Computed values

Calculations on the LiFeP (1 0 0) surface (P4/nmm) (t_film = 5.5 Å) with DFT (PBEsol) (remark: doubtful) yield an average nearest-neighbor distance ⟨d_NN⟩ of 2.301 Å, a slab thickness between the outermost nuclei of 3.727 Å and a shortest interatomic distance of 2.136 Å. With rVV10, we obtain for an atomically thin sheet of BiInI2Br4 (P1) (1-layer slab) an average nearest-neighbor distance ⟨d_NN⟩ of 2.832 Å, a thickness t measured between outermost atomic centres of 3.679 Å, an a-axis length of 7.212 Å and a lattice parameter b of 12.37 Å. Calculations on a (1 1 1) slab of Co (cobalt) (Fm-3m) (t_film = 10.0 Å) with DFT (PBE) (remark: doubtful) yield an average nearest-neighbor distance ⟨d_NN⟩ of 2.414 Å, a slab thickness between the outermost nuclei of 7.892 Å and a shortest interatomic distance of 2.407 Å. Calculations on the (001) surface of Ni3Sn2Bi2 (C2/m) (15.7 Å film) with r2SCAN meta-GGA yield an average nearest-neighbor distance ⟨d_NN⟩ of 2.613 Å, a slab thickness between the outermost nuclei of 13.50 Å and a shortest interatomic distance of 2.515 Å. With r2SCAN meta-GGA, we obtain for the WC-type molybdenum mononitride (11-20) surface (P-6m2) (t_film = 7.1 Å) an average nearest-neighbor distance ⟨d_NN⟩ of 2.116 Å, a slab thickness between the outermost nuclei of 5.589 Å and a shortest interatomic distance of 2.069 Å. With DFT (PBE), we obtain for the Y2ScNbO7 (0 1 0) surface (Cm) (t_film = 9.6 Å) an average nearest-neighbor distance ⟨d_NN⟩ of 1.959 Å, a slab thickness between the outermost nuclei of 8.257 Å and a shortest interatomic distance of 1.821 Å. Calculations on the TaWN2 (11-20) surface (P3m1) (t_film = 4.5 Å) with DFT (PBEsol) yield an average nearest-neighbor distance ⟨d_NN⟩ of 1.994 Å, a slab thickness between the outermost nuclei of 3.325 Å and a shortest interatomic distance of 1.936 Å. With r2SCAN meta-GGA, we obtain for the HfZr2TiO8 (0 1 0) surface (Cmmm) (t_film = 6.8 Å) an average nearest-neighbor distance ⟨d_NN⟩ of 1.951 Å, a slab thickness between the outermost nuclei of 6.197 Å and a shortest interatomic distance of 1.795 Å. Calculations on the fcc ruthenium (1 1 1) surface (t_film = 13.0 Å) with DFT-LDA yield an average nearest-neighbor distance ⟨d_NN⟩ of 2.603 Å, a slab thickness between the outermost nuclei of 10.68 Å and a shortest interatomic distance of 2.578 Å. With PBE+D3(BJ), we obtain for an atomically thin sheet of ordered WS0.5Se1.5 (P21/m) (N = 2 layers) an average nearest-neighbor distance ⟨d_NN⟩ of 2.472 Å, a thickness t measured between outermost atomic centres of 9.862 Å and a mean interlayer distance of 6.396 Å. With DFT (PBEsol), we obtain for the Hf2CN (11-20) surface (R-3m) (t_film = 8.0 Å) an average nearest-neighbor distance ⟨d_NN⟩ of 2.179 Å, a slab thickness between the outermost nuclei of 6.437 Å and a shortest interatomic distance of 2.136 Å. With DFT-LDA, we obtain for the CoFe (1 1 0) surface (Pm-3m) (t_film = 11.7 Å) an average nearest-neighbor distance ⟨d_NN⟩ of 2.362 Å, a slab thickness between the outermost nuclei of 9.835 Å and a shortest interatomic distance of 2.302 Å. Calculations on the MgHg2Te3 (1 0 0) surface (I-4m2) (t_film = 9.2 Å) with r2SCAN meta-GGA yield an average nearest-neighbor distance ⟨d_NN⟩ of 2.773 Å, a slab thickness between the outermost nuclei of 7.529 Å and a shortest interatomic distance of 2.747 Å. Calculations on the (100) surface of MnP-type PdGe (Pnma) (11.7 Å film) with DFT (PBE) yield an average nearest-neighbor distance ⟨d_NN⟩ of 2.524 Å, a slab thickness between the outermost nuclei of 10.87 Å and a shortest interatomic distance of 2.484 Å. With DFT (PBE), we obtain for a (11-20) slab of CuGaS2 (copper gallium sulfide) (P3m1) (t_film = 5.7 Å) an average nearest-neighbor distance ⟨d_NN⟩ of 2.248 Å, a slab thickness between the outermost nuclei of 4.387 Å and a shortest interatomic distance of 2.175 Å. With DFT (PBE), we obtain for the β-Sn-type indium antimonide (1 0 0) surface (t_film = 14.9 Å) an average nearest-neighbor distance ⟨d_NN⟩ of 3.046 Å, a slab thickness between the outermost nuclei of 12.30 Å and a shortest interatomic distance of 3.021 Å. With DFT (PBE), we obtain for the (100) surface of Mg6SiGe2 (Immm) (4.5 Å film) an average nearest-neighbor distance ⟨d_NN⟩ of 2.701 Å, a slab thickness between the outermost nuclei of 2.307 Å and a shortest interatomic distance of 2.687 Å. Calculations on a (110) slab of TiAl (titanium aluminide) (~10 Å slab cut parallel to {100} of the cubic parent structure, with Si occupying the outermost Al sites) with DFT (PBE) yield an average nearest-neighbor distance ⟨d_NN⟩ of 2.754 Å, a thickness t measured between outermost atomic centres of 7.942 Å and a minimum distance d_min from a substitution site to any atom in the rest of the slab of 2.701 Å. With r2SCAN meta-GGA, we obtain for the In2AlSb3 (1 0 0) surface (I-4m2) (t_film = 6.9 Å) an average nearest-neighbor distance ⟨d_NN⟩ of 2.761 Å, a slab thickness between the outermost nuclei of 5.199 Å and a shortest interatomic distance of 2.666 Å. Calculations on the ordered In0.8Ga0.2As (11-20) surface (R3m) (t_film = 8.5 Å) with DFT (PBEsol) yield an average nearest-neighbor distance ⟨d_NN⟩ of 2.567 Å, a slab thickness between the outermost nuclei of 7.082 Å and a shortest interatomic distance of 2.430 Å. With DFT (PBE), we obtain for the In2NP (11-20) surface (P3m1) (t_film = 3.9 Å) an average nearest-neighbor distance ⟨d_NN⟩ of 2.176 Å, a slab thickness between the outermost nuclei of 3.032 Å and a shortest interatomic distance of 2.067 Å. Calculations on a (1 1 0) slab of HfSiO4 (hafnium silicate) (I41/amd) (t_film = 4.6 Å) with DFT (PBEsol) yield an average nearest-neighbor distance ⟨d_NN⟩ of 1.727 Å, a slab thickness between the outermost nuclei of 4.229 Å and a shortest interatomic distance of 1.641 Å. With DFT (PBE), we obtain for the rock-salt lead selenide (0 0 1) surface (Fm-3m) (t_film = 12.4 Å) an average nearest-neighbor distance ⟨d_NN⟩ of 2.883 Å, a slab thickness between the outermost nuclei of 9.233 Å and a shortest interatomic distance of 2.870 Å. Calculations on the ordered W0.5Mo0.5 (0 1 0) surface (Imma) (t_film = 8.9 Å) with DFT (PBEsol) yield an average nearest-neighbor distance ⟨d_NN⟩ of 2.663 Å, a slab thickness between the outermost nuclei of 6.549 Å and a shortest interatomic distance of 2.656 Å. With DFT (PBE), we obtain for the bcc niobium (1 1 0) surface (t_film = 11.7 Å) an average nearest-neighbor distance ⟨d_NN⟩ of 2.792 Å, a slab thickness between the outermost nuclei of 9.142 Å and a shortest interatomic distance of 2.774 Å. Calculations on the (010) surface of GeSnO4 (Cmmm) (13.3 Å film) with r2SCAN meta-GGA yield an average nearest-neighbor distance ⟨d_NN⟩ of 1.927 Å, a slab thickness between the outermost nuclei of 12.43 Å and a shortest interatomic distance of 1.841 Å. Calculations on the cubic barium chloride (1 1 0) surface (Fm-3m) (t_film = 15.5 Å) with DFT (PBE) yield an average nearest-neighbor distance ⟨d_NN⟩ of 3.126 Å, a slab thickness between the outermost nuclei of 13.16 Å and a shortest interatomic distance of 3.050 Å. Calculations on the Cu2ScN2I (1 0 0) surface (I-4m2) (t_film = 6.1 Å) with DFT (PBE) yield an average nearest-neighbor distance ⟨d_NN⟩ of 2.128 Å, a slab thickness between the outermost nuclei of 6.085 Å and a shortest interatomic distance of 1.865 Å. With DFT (PBE), we obtain for the hexagonal lithium zinc antimonide (10-10) surface (t_film = 3.9 Å) an average nearest-neighbor distance ⟨d_NN⟩ of 2.598 Å, a slab thickness between the outermost nuclei of 3.577 Å and a shortest interatomic distance of 2.543 Å. With r2SCAN meta-GGA, we obtain for the PtNiAl3 (11-20) surface (P3m1) (t_film = 4.1 Å) an average nearest-neighbor distance ⟨d_NN⟩ of 2.464 Å, a slab thickness between the outermost nuclei of 2.149 Å and a shortest interatomic distance of 2.440 Å. With rev-vdW-DF2, we obtain for an atomically thin sheet of RuFeBr6 (R3) (1-layer slab) (remark: doubtful) an average nearest-neighbor distance ⟨d_NN⟩ of 2.503 Å, a thickness t measured between outermost atomic centres of 2.878 Å and an a-axis length of 6.370 Å. Calculations on the (11-20) surface of AgAl (R-3m) (7.4 Å film) with DFT (PBE) yield an average nearest-neighbor distance ⟨d_NN⟩ of 2.758 Å, a slab thickness between the outermost nuclei of 5.960 Å and a shortest interatomic distance of 2.705 Å.